DFT results

| compound | symmetry | system | theory | remark | result |
|---|---|---|---|---|---|
| Mg₆GeO₈ | Fm-3m | - | r2SCAN meta-GGA | - | static dielectric constant ε0 8.7 |
| VMo | Fd-3m | - | HSE03 | - | bulk modulus B 248 GPa |
| In₂Al₄N₅P | P3m1 | - | PET-OMat-S (machine-learned potential) | - | elastic tensor component C44 50.33 GPa; Poisson's ratio νH in the Hill approximation 0.303; estimated Vickers hardness (empirical correlation) 9.180 GPa; polycrystalline longitudinal sound velocity 6.982 km s⁻¹; polycrystalline transverse sound velocity 3.714 km s⁻¹; Debye temperature from elastic constants 515.5 K |
| Pb₂Ge₂STe₃ | R3m | (0001)-plane biaxial strain: +2.4% | PET-OMat-S (machine-learned potential) | - | volume 30.6 Å³ per atom |
| TaIrAuNi | I-4m2 | - | DFT-LDA | - | electronic DOS in a window of about ±0.2 eV centered on the Fermi energy 0.448 states/eV per atom; mean Fermi velocity ⟨vF⟩ 4.412 10⁵ m/s |
| NaLi₅O₆ | Cm | - | DFT-LDA | doubtful: it includes the strain energy of another functional's geometry | formation energy from the elements -1.63 eV atom⁻¹ |
| YNi₄In | F-43m | - | HSE06 hybrid DFT | - | Poisson's ratio νH in the Hill approximation 0.332; polycrystalline longitudinal sound velocity 4.985 km s⁻¹; polycrystalline transverse sound velocity 2.499 km s⁻¹; Debye temperature from elastic constants 344.2 K |
| Al₅P₂As₃ | R3m | - | optB88-vdW | - | orientationally averaged effective hole mass (harmonic average) 0.295 mₑ |